Computed values

Task: estimate the r²SCAN result for a Sn substitutional on Si (Sn_Si) (site 2 of 3) in Ge2Si3 (space group I-4m2, No. 119) (1 out of 18).
Answer: length of lattice vector a 3.936 Å, unit cell dimension c 27.82 Å, mean dopant–neighbour distance over the 4 closest atoms 2.550 Å and change in average atomic volume 2.059 %

Q: What does GGA-PBEsol give for a (11-20)-oriented CrV2MoN4 surface (space group P3m1, No. 156) (thickness t = 4.1 Å)?
A: The electronic DOS in a window of about ±0.2 eV centered on the Fermi energy is 0.769 states/eV per atom.